silica in P1, No. 1, Al-on-Si substitution (site 1 of 4), 1 out of 8 by GGA-PBE -> net spin magnetization integrated over the cell 1 Bohr magnetons, largest single-site spin moment (m_max) 0.289 Bohr magnetons